First-principles data

When the oxygen-vacancy pair (O_i–V_Al) in AuAl2 in Fm-3m, No. 225 is calculated with r2SCAN + defect scattering theory (remark: not checked against measurements; a host atom left its site as it relaxed; spin-orbit coupling would change it; only metastable, as the same atoms are lower as a pair), the residual resistivity in the dilute limit is 18.0 μΩ cm per at.%.
When the reaction Ge-S + NH3 → Ge-NH2 + H-S of one molecule with one Ge-S bond in amorphous phase of GeS2 (at one 2.23 Å bond picked as typical, with the attacked Ge bonded to 4 S, and the leaving S to 2 Ge at an angle of 109° to the bond, in the product) is calculated with r2SCAN+rVV10 (remark: a learned potential made the glass; other bonds change too), the distance from the attacked Ge to the leaving S is 3.60 Å, the distance from the attacked Ge to the molecule's N is 1.93 Å, the distance from the molecule's N to the transferred H is 3.78 Å and the distance from the leaving S to the transferred H is 1.35 Å.
We ran HSE06 on the germanium-oxygen pair (Ge_Al–O_i) in alpha-Al2O3 in R-3c, No. 167 (charge 0, spin 1/2, about C1 symmetry, nucleus: Ge with 6 O at 1.83 to 2.03 Å, part of the defect, 2.77 Å from the atom with the most spin) (remark: this charge is never the stable one) and found that its quadrupole coupling eQVzz/h of ⁷³Ge is 32.0 MHz, its field-gradient asymmetry η is 0.84, its net spin on the atom (in its Voronoi cell) is -0.006 electrons, its net s spin on the atom (in its PAW sphere) is -0.003 electrons, its net p spin on the atom (in its PAW sphere) is -0.004 electrons and its net d spin on the atom (in its PAW sphere) is -0.001 electrons.
When an O atom (bonded to 1 In and 3 Zn; 3.41 Å from the defect) at interstitial H (charge -1; as a hydroxyl; nearest metals Zn at 2.4 Å, Zn at 2.5 Å, Zn at 2.7 Å, Zn at 2.8 Å and Zn at 2.8 Å) in amorphous In-Zn oxide (In:Zn = 1:5) is calculated with r²SCAN (remark: not checked against measurements; a learned potential made the glass; it may ionize in a larger cell; metals trap two of the electrons, and in HSE06 such forms are almost never as stable as charge +1; without the cell's charged background, about 0.2 eV higher per unit of positive charge; with the core hole its sign may differ), the initial-state O 1s binding-energy shift (relative to its element's mean in the defect-free film) is -0.17 eV and the initial-state O 1s binding-energy shift (relative to the same atom without the defect) is -0.15 eV.
We ran r²SCAN on the aluminum-nitrogen pair (Al_Ge–N_O) in hexagonal GeO2 (charge +1, C1 symmetry, local vibrational mode: the highest of 5 found about its light atoms, mainly a stretch of O-N) and found that its share of the mode's kinetic energy (on the defect's N) is 0.57, its share of the mode's kinetic energy (on an O 1.34 Å from the defect's N) is 0.41 and its angle of the motion from the c axis (for the defect's N) is 39 degrees.
We ran r²SCAN on an added Cl atom (bonded to 3 Ti at 2.45 to 2.50 Å and 2 Hf at 2.57 to 2.62 Å; 1.5 Å into the orthorhombic Hf0.5Zr0.5O2 from the electrode's outer plane that the polarization points towards) at interstitial Cl (1.5 Å into the orthorhombic Hf0.5Zr0.5O2 from the electrode's outer plane that the polarization points towards) in a stack of orthorhombic Hf0.5Zr0.5O2 capacitor with TiN(111) electrodes and an excess of 5.6 oxygen atoms per nm² (remark: one small model of the interface; the oxide has a head-to-head domain wall; includes a wider rearrangement of the stack; atoms move off their sites) and found that its Bader charge of Cl (ground state) is -0.82 e and its gain of electrons on the atom with a core hole (in the bands within about 1 eV of the Fermi level) is 0.05.
We ran LAK on r2SCAN geometries on an In atom (bonded to 5 O and 1 H; to 6 O without the defect; 2.30 Å from the defect) at an O vacancy holding one H (charge +1; as H on metal; the missing O was bonded to 3 In and 1 Ga; nearest metals Ga at 1.9 Å, In at 2.3 Å, In at 2.5 Å, In at 2.8 Å and In at 3.5 Å) in amorphous In-Ga-Zn oxide (In:Ga:Zn = 10:1:1) (remark: such values missed their lab check, which had only other elements; a learned potential made the glass) and found that its quadrupole coupling C_Q of ¹¹⁵In is -371 MHz.
We ran r²SCAN on an O atom (bonded to 1 In and 2 Zn; 3.27 Å from the defect) at an O vacancy holding two H (charge +2; as one H on metal and a hydroxyl; the missing O was bonded to 3 In and 1 Zn; nearest metals In at 2.1 Å, In at 2.1 Å, Zn at 2.5 Å, In at 2.6 Å and Zn at 3.2 Å) in amorphous oxide with a metal composition of In:Ga:Zn = 2:1:3 (remark: not checked against measurements; a learned potential made the glass; without the cell's charged background, about 0.2 eV higher per unit of positive charge; with the core hole its sign may differ) and found that its initial-state O 1s binding-energy shift (relative to its element's mean in the defect-free film) is -0.20 eV and its initial-state O 1s binding-energy shift (relative to the same atom without the defect) is 0.21 eV.
We ran ωB97M-V/SMD//B3LYP-D4 on the intermediate in the aqueous oxidation of the Si-H bond of SiH3-H by H2O2 with NH3 (3 further explicit waters, etchant at 1 mol/L, its parts already together, multistep oxidation; at this point: adduct) and found that its Si-H Wiberg bond order (bond to the leaving group) is 0.90, its intrinsic atomic orbital charge on the central Si is 0.64 e, its intrinsic atomic orbital charge on the leaving H is -0.19 e and its Si-O Wiberg bond order (new bond) is 0.27.
When a single Mo adatom on Ta(110) with Mn in a quarter of its top layer is calculated with RPBE (remark: the same calculation in r2SCAN+rVV10 missed its lab check on metal adatoms; the clean slab's structure differs between functionals; the added element's arrangement is assumed), the adsorption energy from the free atom (negative if bound) is -5.070 eV.
When gaseous Co(iPr-amd)2⁻ (triplet, anion of: bis(N,N'-diisopropylacetamidinato)cobalt) is calculated with ωB97X-D3(BJ) (remark: the ion is at best metastable), the shortest Co-N distance (center to ligand) is 2.014 Å, the longest Co-N distance (center to ligand) is 2.433 Å, the smallest N-Co-N angle is 59 degrees and the largest N-Co-N angle is 159 degrees.
When nitrogen-site cadmium (Cd_N) in TiAlN2 in I4_1/amd, No. 141 (an ordered alloy) is calculated with PBEsol on r2SCAN geometries (remark: not checked against measurements), the solution energy (against bulk Cd and N2) is 12.15 eV.